{"compound": "Ti at the Σ11 (113)[1-10] symmetric tilt grain boundary in fcc Rh", "system": "one solute atom per 0.84 nm²", "method": "RPBE", "remark": "the same calculation in r2SCAN missed its lab check", "ΔE_seg for the most stable segregation site, bulk Rh substitutional reference (negative = attractive) [eV]": -0.04}